Computed values

Calculations on rhombohedral Cs4AgBiTe (space group R3m) with r2SCAN yield a heat of formation of -0.71 eV per atom.